{"formula": "RbMg4P2Sb", "sg": "P4/mmm", "xc": "MVS", "direction-averaged hole mass m_h (harmonic mean) [m₀]": 1.057}
{"formula": "K2PbZnF6", "sg": "Fm-3m", "xc": "r²SCAN", "direction-averaged hole mass m_h (harmonic mean) [m₀]": 0.857}
{"formula": "AgAlGeS4", "sg": "I-4", "xc": "DFT-LDA", "direction-averaged hole mass m_h (harmonic mean) [m₀]": 1.344}
{"formula": "Pb2LaNbO6", "sg": "I4/m", "xc": "r²SCAN", "direction-averaged hole mass m_h (harmonic mean) [m₀]": 0.674}
{"formula": "Fr2BaCl4", "sg": "I4/mmm", "xc": "r²SCAN", "remark": "doubtful", "direction-averaged hole mass m_h (harmonic mean) [m₀]": 2.864}
{"formula": "Ca3Cd2Se4Te", "sg": "Cm", "xc": "r²SCAN", "remark": "doubtful", "direction-averaged hole mass m_h (harmonic mean) [m₀]": 1.610}
{"formula": "Sr2HgI4", "sg": "R-3m", "xc": "r²SCAN+rVV10", "direction-averaged hole mass m_h (harmonic mean) [m₀]": 0.948}
{"formula": "MgBeZn2Te4", "sg": "R3m", "xc": "LAK", "direction-averaged hole mass m_h (harmonic mean) [m₀]": 0.336}
{"formula": "Na2HgGeSe4", "sg": "I-42m", "xc": "r²SCAN", "direction-averaged hole mass m_h (harmonic mean) [m₀]": 0.909}
{"formula": "Sr3As2", "sg": "P-3m1", "xc": "r²SCAN", "remark": "doubtful: it relaxed to a cell whose proportions differ from the given one's by over 8%", "direction-averaged hole mass m_h (harmonic mean) [m₀]": 0.497, "G_VRH [GPa]": 12.83, "polycrystalline Young's modulus (Hill) [GPa]": 33.22, "elastic stiffness c11 [GPa]": 64.97, "elastic stiffness c12 [GPa]": 30.50, "elastic stiffness c13 [GPa]": 29.42}
{"formula": "K2CaSnS4", "sg": "P2/m", "xc": "r²SCAN+D3(BJ)-ATM", "direction-averaged hole mass m_h (harmonic mean) [m₀]": 0.667}
{"formula": "LiBa2AgSb2", "sg": "P-6m2", "xc": "GGA-PBEsol", "direction-averaged hole mass m_h (harmonic mean) [m₀]": 0.106, "G_VRH [GPa]": 27.48, "polycrystalline Young's modulus (Hill) [GPa]": 66.96, "elastic stiffness c11 [GPa]": 89.77, "elastic stiffness c12 [GPa]": 24.06}
{"formula": "ordered Mg0.25Cd0.75Se0.25Te0.75", "sg": "Pm", "xc": "r²SCAN", "direction-averaged hole mass m_h (harmonic mean) [m₀]": 0.275}
{"formula": "ordered Mg0.25Cd0.25Zn0.5Te", "sg": "R3m", "xc": "TASK", "direction-averaged hole mass m_h (harmonic mean) [m₀]": 0.348}
{"formula": "CaZnGeSe4", "sg": "I-4", "xc": "r²SCAN+D3(BJ)-ATM", "direction-averaged hole mass m_h (harmonic mean) [m₀]": 0.869}
{"formula": "Sn2SiN4", "sg": "P21/m", "xc": "GGA-PBEsol", "direction-averaged hole mass m_h (harmonic mean) [m₀]": 1.644, "G_VRH [GPa]": 44.79, "polycrystalline Young's modulus (Hill) [GPa]": 122.4, "highest phonon frequency at q = 0 for the cell used in the calculation [1/cm]": 930.3, "ΔE_mix vs. P63/m Si3N4 and P63/m Sn3N4 [meV per atom]": 80.98, "Poisson's ratio from the Hill-averaged bulk and shear moduli": 0.366}
{"formula": "Cd2PbS2Te", "sg": "I-4m2", "xc": "r²SCAN+rVV10", "remark": "doubtful", "direction-averaged hole mass m_h (harmonic mean) [m₀]": 1.086}
{"formula": "ordered Sc0.25Ga0.25Al0.5N", "sg": "Pm", "xc": "r²SCAN", "direction-averaged hole mass m_h (harmonic mean) [m₀]": 2.693}
{"formula": "CaAl2O4", "sg": "Fd-3m", "xc": "MS0", "direction-averaged hole mass m_h (harmonic mean) [m₀]": 2.913}
{"formula": "Hf3SSe5", "sg": "R3", "xc": "DFT-LDA", "direction-averaged hole mass m_h (harmonic mean) [m₀]": 0.294}
{"formula": "Ba2InBiO6", "sg": "R-3", "xc": "GGA-PBEsol", "direction-averaged hole mass m_h (harmonic mean) [m₀]": 1.698}
{"formula": "BaSrHf3S8", "sg": "Cm", "xc": "GLLB-SC", "remark": "doubtful", "direction-averaged hole mass m_h (harmonic mean) [m₀]": 1.890}
{"formula": "Y2SiMoO8", "sg": "I-4", "xc": "DFT-LDA", "remark": "doubtful", "direction-averaged hole mass m_h (harmonic mean) [m₀]": 3.998}
{"formula": "BeZnS2", "sg": "Pmn21", "xc": "r²SCAN", "remark": "doubtful", "direction-averaged hole mass m_h (harmonic mean) [m₀]": 0.733}